Simulation summary

- monoclinic HfO2 [P21/c], Br on O's site, on the 4e site with 3 Hf + 1 O neighbours at a mean 2.19 Å: r²SCAN with HSE06 band edges (remark: an unsure finite-size correction; such peaks were too low in GaN; this method missed its lab check on levels) emission maximum assuming radiative electron capture by a center of charge +3 2.13 eV
- alpha-cristobalite SiO2 (101) surface carrying 4.9 × 10¹⁴ single silanols/cm², band of the C-H stretch of CH2 bonded to C and N (the lower in wavenumber of 2 such; 3 modes per cell) at the reacting site after the step O-H* + Hf(NEt2)4 → O-Hf(NEt2)3* + HNEt2, 1.6 nm² per periodic cell: rev-vdW-DF2 (remark: the product may have lower forms) average length of the bonds undergoing the stretching vibration 1.113 Å
- Ca atom inserted into amorphous La2O3, charge state q = +2, electron chemical potential at midgap, average over the cells' most stable sites: r²SCAN (remark: not checked against measurements; a learned potential made the glass; the glass settled further in some cells) formation energy in the Ca-rich limit (bulk Ca reference) -3.52 eV, E_sol (ref. free Ca atom) -5.63 eV
- (2×2)-O/Ru(0001) (0.25 ML, hcp hollow), C atom (bonded to 2 H, C and Si) of intact adsorbed (3-aminopropyl)triethoxysilane, at a coverage of 0.57/nm²: PBEsol ΔSCF on r²SCAN+rVV10 geometries (remark: not checked against measurements) core-level C 1s binding-energy shift (relative to C bonded to 2 H, C and Si in gaseous APTES, after adding the adsorbate-free surface's work function) 0.55 eV
- Zn(C2H5)(acac) surface species on the (111) facet of Pt, acac: acetylacetonate: r²SCAN+rVV10//rev-vdW-DF2 (remark: the same calculation in rev-vdW-DF2 missed its lab check on binding energies; a bond is so stretched that an adsorbate may be little more than its pieces; a pose with a barely broken bond is lower; some starts fell apart, so it may be short-lived) harmonic ΔG_ads at 200 °C, 10 Pa -1.68 eV, harmonic ΔG_ads at 300 °C, 10 Pa -1.35 eV, harmonic ΔG_ads at 400 °C, 10 Pa -1.03 eV
- HBr/4H-SiC(11-20) at 7.5 HBr nm⁻², from the clean surface, removal of one surface atom as SiBr4(g), 1.07 nm² slab cell: rev-vdW-DF2//r²SCAN+rVV10 (remark: not checked against measurements; an upper bound) removal energy at the easiest site found, with any ligands taken from the surface 8.23 eV
- excess oxygen atom in a-TaB2, in one cell, at the most stable site, with nearby atoms B 1.43, Ta 2.07, Ta 2.12, Ta 2.31 Å away, without zero-point energy: RPBE on rescaled r²SCAN geometries (remark: not checked against measurements; a learned potential made the glass) absorption energy per atom at the most stable site relative to triplet-state O2 gas -1.89 eV
- gaseous NiMe2(tmeda), name: dimethyl(tetramethylethylenediamine)nickel: binary-encounter-Bethe (BEB) theory on Hartree-Fock orbitals with an ωB97M-V threshold (remark: not checked against measurements) total ionisation cross section σ_ion for 50 eV electrons 26.7 Å², total ionisation cross section σ_ion for 70 eV electrons 29.0 Å², total ionisation cross section σ_ion for 100 eV electrons 29.0 Å², total ionisation cross section σ_ion for 200 eV electrons 24.1 Å², total ionisation cross section σ_ion for 500 eV electrons 14.8 Å², total ionisation cross section σ_ion for 1000 eV electrons 9.13 Å²
- gas-phase reaction Co(tmeda)Cl2 + Cl → Co(CH3N(CH3)CH2CHN(CH3)CH3)Cl2 + HCl, tmeda: tetramethylethylenediamine: PBE0-D3(BJ) on a saddle from the learned potential OrbMol-v2 (remark: not checked against measurements; DFT didn't confirm this saddle) E(TS) − E(separated reactants), triplet path -20.9 kJ mol⁻¹
- amorphous In-Ga-Zn oxide (In:Ga:Zn = 1:1:2), Zn atom (bonded to 5 O; 3.84 Å from the defect) at an O vacancy (charge +2; the missing O was bonded to 2 Ga and 1 Zn; nearest metals Zn at 2.6 Å, Ga at 2.9 Å, Ga at 3.0 Å, Zn at 3.1 Å and Zn at 3.2 Å): r²SCAN (remark: such values missed their lab check; a learned potential made the glass; includes a lasting rearrangement of the glass) ⁶⁷Zn NQCC (C_Q) 29.6 MHz, ηQ 0.79
- amorphous phase of GeSe, one He atom, at the bottleneck of one simulation cell, centered 1.94 Å from the nearest atom of the unperturbed glass, shortest guest–host contact He···Ge 2.47 Å: r²SCAN+rVV10 (remark: not checked against measurements; a learned potential made the glass) bottleneck energy of the easiest permeation path through the glass, relative to the permeant in vacuum 0.70 eV, percolation barrier for diffusion through the glass, measured from the deepest site 0.51 eV, zero-point energy correction to the permeation barrier 0.05 eV
- magnesium monoxide (MgO), defect pair of Sc replacing Mg and Ga replacing Mg, charge 0, atom: Sc with 6 O at 2.11 to 2.27 Å, part of the defect: r²SCAN ΔSCF (remark: such values missed their lab check, which had only other elements; less sure, as charge may have moved towards the hole) Sc 2p BE shift referenced to the scandium-on-magnesium defect with charge +1 -1.90 eV, final-state contribution to the Sc 2p core-level shift relative to Sc on the Mg site in charge state +1 -1.21 eV
- excess hydrogen atom in a-Ta4N, single cell, lowest-energy site, Ta neighbors at 1.95, 1.98, 2.06 and 2.09 Å, no ZPE: r²SCAN (remark: not checked against measurements; a learned potential made the glass) solution energy per atom at the most stable site relative to H2 gas -0.48 eV
- ordered Hf0.5Zr0.5O2 [Pc], defect pair of Ta replacing Hf and La replacing Zr, polar orthorhombic phase, Hf and Zr in alternate (001) planes, charge +1, spin 1/2, about C1 symmetry, nucleus: O with 1 O at 2.07 Å, 1 Hf at 2.08 Å, 1 Zr at 2.12 Å and 1 La at 2.32 Å, with the most spin: HSE (remark: a lower, rearranged state exists) local p-channel spin population (PAW-sphere projection) 0.457 electrons
- Si–N bond cleavage in SiH(OH)2-NHSiH3 (a silicon nitride cluster model) by HF2⁻ with NH4⁺ in aqueous solution, associative reaction path, 1 M etchant as a preformed complex, 3 added explicit waters: ωB97M-V/SMD//B3LYP-D4 (remark: this method missed its lab check) ΔEel(separated reactants → product complex) -83.1 kJ mol⁻¹
- the reaction H2O2* → OOH* + H* on Rh(111) precovered with 1.9 (EtCp) per nm², 1.57 nm² cell: harmonic transition-state theory on optB88-vdW//rev-vdW-DF2 (remark: the same calculation in rev-vdW-DF2 missed its lab check on clean surfaces' barriers; may be too fast, as any rise to the separated fragments isn't counted; a reactant or product has no intact minimum) 200 °C forward rate constant, log10(k/s⁻¹) 8.9, 300 °C forward rate constant, log10(k/s⁻¹) 9.6, 400 °C forward rate constant, log10(k/s⁻¹) 10.0
- monoclinic zirconium oxide, defect pair of N replacing O and Mg replacing Zr, charge +2, spin 1/2, on the O site with 3 Zr at a mean 2.09 Å, about C1 symmetry, nucleus: O with 1 N at 1.36 Å and 2 Zr at 2.17 to 2.28 Å, 1.36 Å from the atom with the most spin: HSE isotropic ¹⁷O HFCC -11.1 MHz, ¹⁷O dipolar hyperfine coupling T (A∥ = a_iso + 2T) -22.7 MHz, e²qQ/h for ¹⁷O -11.8 MHz, quadrupolar asymmetry parameter ηQ 0.53, spin-up minus spin-down electron count in the atom's Voronoi cell 0.124 electrons, net s-electron spin within the atom's projector augmented-wave sphere 0.002 electrons
- free-standing wurtzite (P6_3mc) AlN(0001) slab with 7 cation layers, p(2×2), +P face capped with 3 OH⁻ and −P face with 3 H⁺, 1 Ga on Al sites per 33 Å², dopants in the central layers: r²SCAN+rVV10 (remark: not checked against measurements) mean Δ bond vector, doped vs undoped, cation layer 7 from the positive end of the polarization 0.00 Å
- indium monoantimonide (InSb), Ba replacing In: r²SCAN+rVV10 with HSE06 band edges (remark: this method missed its lab check) maximum stable charge state, q_max 1 e, minimum stable charge q_min 0.00 e
- a single Ti adatom at an A step (with a square microfacet) of Pd(111): RPBE (remark: the same calculation in r2SCAN+rVV10 missed its lab check on metal adatoms; the adatom is metastable, as it's lower once it enters or rearranges the surface; the program warned about an electronic state; the slab's magnetism may be an artefact) adsorption energy at the base of the step, with respect to an isolated atom (negative means binding) -6.634 eV
- amorphous In-Zn oxide (In:Zn = 2:1), O atom (bonded to 2 In and 2 Zn; 3.43 Å from the defect) at interstitial H (charge -1; as a hydroxyl; nearest metals Zn at 2.4 Å, Zn at 2.5 Å, Zn at 2.5 Å, Zn at 2.6 Å and In at 3.0 Å): r²SCAN (remark: not checked against measurements; a learned potential made the glass; it may ionize in a larger cell; metals trap two of the electrons, and in HSE06 such forms are almost never as stable as charge +1; without the cell's charged background, about 0.2 eV higher per unit of positive charge; with the core hole its sign may differ) initial-state ΔBE(O 1s) vs. the O mean in the defect-free film -0.61 eV, ΔEB(O 1s, initial state) with respect to the same site in the defect-free cell -0.40 eV
- Zn on Si's site near the interface of amorphous SiO2 on amorphous InGaZnO4 (model 2), 1.9 Å into the amorphous SiO2 from interface 2, at a site bonded to 4 O: HISS (remark: one site in one model; a metastable level in HSE06; includes a wider rearrangement of the stack; involves a charge at which the stack's own anions bond to each other; the same calculation in HSE06 missed its lab check) E(0/-1) − EV, with EV of amorphous InGaZnO4 2.50 eV
- indium monophosphide (InP), Si replacing In, Td configuration in charge state +1: RPBE at r²SCAN's lattice (remark: further local modes may be missing) average Si–P bond length (4 bonds of the defect Si, 64-site supercell, single k-point) 2.310 Å
- amorphous multicomponent oxide with In, Ga and Zn cations in a mole ratio of 5:1:3, In atom (bonded to 5 O; 3.29 Å from the defect) at an O vacancy with one H 2.5 Å away (charge -1; as H on metal; the missing O was bonded to 2 In, 1 Ga and 1 Zn; the metals nearest to the vacant site are In at 1.8 Å, In at 1.9 Å, In at 2.7 Å, In at 3.3 Å and Ga at 3.6 Å): r²SCAN (remark: not checked against measurements; a learned potential made the glass; it may ionize in a larger cell; metals trap two of the electrons, and in HSE06 such forms are almost never as stable as charge +1; without the cell's charged background, about 0.2 eV higher per unit of positive charge; with the core hole its sign may differ) initial-state ΔBE(In 1s) vs. the In mean in the defect-free film 0.30 eV, ΔEB(In 1s, initial state) with respect to the same site in the defect-free cell -0.11 eV